- ordered GeS0.25Se0.25Te0.5 (Pm), sheared by +2.25% between the [100] and [010] axes: rev-vdW-DF2 energy relative to the unstrained cell 1.552 meV/atom, shear stress 0.871 GPa
- WTeMo2O12 (I4mm), under biaxial strain of +3% in the (001) plane: GGA-PBE energy relative to the unstrained cell 37.30 meV/atom, mean in-plane stress, positive in tension 13.63 GPa